formula & symmetry & system & functional & remark & result \\
\hline
amorphous mixed oxide of indium, gallium and zinc in the atomic proportions 3:1:1 & - & Zn atom (bonded to 4 O; 2.78 Å from the defect) at interstitial H (charge -1; as H on metal; nearest metals Zn at 1.7 Å, In at 1.8 Å, Zn at 2.8 Å, Ga at 3.1 Å and In at 3.2 Å) & r2SCAN & not checked against measurements; a learned potential made the glass; usually not the lowest form at this charge; without the cell's charged background, about 0.2 eV higher per unit of positive charge; with the core hole its sign may differ & initial-state Zn 1s binding-energy shift (relative to its element's mean in the defect-free film) 0.21 eV; initial-state Zn 1s binding-energy shift (relative to the same atom without the defect) 0.09 eV \\
gaseous OCH2CF3 & - & name: 2,2,2-trifluoroethoxyl radical & binary-encounter-Bethe (BEB) theory on G0W0 levels//ωB97X-D3(BJ) & not checked against measurements & total electron-impact ionization cross section at 100 eV 8.72 Å²; total electron-impact ionization cross section at 200 eV 7.90 Å²; total electron-impact ionization cross section at 500 eV 5.16 Å²; total electron-impact ionization cross section at 1000 eV 3.27 Å² \\
silicon carbodiimide nitride & Aea2, No. 41 & Ir substitutional on C (Ir$_\text{C}$), μ_Ir − μ_Ir(elemental) = 0 eV, μ_C − μ_C(elemental) = 0 eV & r2SCAN with HSE06 band edges & the host itself is unstable; the chemical potentials are unsure; not converged with the cell's size; the defect may not keep this charge in a larger cell; an unsure finite-size correction; not checked against measurements & formation energy with Fermi level at valence band top (charge +3) 3.98 eV \\
gas-phase reaction of CuCl with GeH$_{4}$ giving the oxidative-addition product CuH(GeH$_{3}$)Cl & - & - & transition-state theory with Eckart tunneling on ωB97M-V//ωB97X-D3(BJ) & this method missed its lab check on rates; needs a change of spin, so may be far slower; may be far slower at low pressure; a path in another spin may be far faster & log10 of the reaction probability per collision (100 °C, triplet path, high-pressure limit) -37.7; log10 of the reaction probability per collision (200 °C, triplet path, high-pressure limit) -30.0; log10 of the reaction probability per collision (300 °C, triplet path, high-pressure limit) -25.0; log10 of the reaction probability per collision (400 °C, triplet path, high-pressure limit) -21.4 \\
amorphous indium-zinc oxide (5:1 In:Zn) & - & O atom (bonded to 3 In at 2.02 to 2.12 Å), no defects, quench #7 & LAK on r2SCAN geometries & such values missed their lab check; a learned potential made the glass & quadrupole coupling C_Q of ¹⁷O 4.11 MHz \\
OH/H-terminated Si$_{0.5}$Ge$_{0.5}$(100) (OH on Si and H on Ge of each dimer, alternating sides along the row) & - & Al atom (in C5H13AlO; bonded to 2 C and O, and to O of the surface) of reacted AlMe2(OiPr) (turned into C5H14AlO2 (with OH from the slab, on Si)), adsorption density 0.82 nm⁻² & r2SCAN ΔSCF on r2SCAN+rVV10 geometries & its lab check passed, but had no case like this; one random arrangement of the alloy; its calibration, in a metal, may not carry over; other products may be lower & core-level Al 2p3/2 binding energy (from the vacuum level of the adsorbate-free surface, calibrated to one measured line) 77.65 eV \\
HfO$_{2}$ (monoclinic, (001) orientation) on SiO$_{2}$ (amorphous) & - & Si atom (bonded to 1 H at 1.46 Å and 3 O at 1.60 to 1.64 Å; bonded to the added H; 1.8 Å into the amorphous SiO2 from the interface) at interstitial H (charge -1; 3.1 Å into the amorphous SiO2 from the interface) in a stack & HSE06 & one small model of the interface & intrinsic-atomic-orbital (IAO) charge of Si (ground state) 1.53 e \\
quartz (silicon(IV) oxide) & P3$_{2}$21, No. 154 & H–C defect pair (H$_\text{i}$–C$_\text{Si}$), total spin moment of 1 μB in the 0 charge state and 0 μB in the -1 charge state, with a metastable structure in the -1 charge state & DD-r2SCAN & it has rearranged away from the named sites; one charge is never the lowest (negative U); such barriers missed their lab check, and real ones can be far lower & classical capture barrier from the configuration-coordinate curves (electron capture at charge 0) 0.02 eV; Marcus capture barrier (electron capture at charge 0) 0.01 eV \\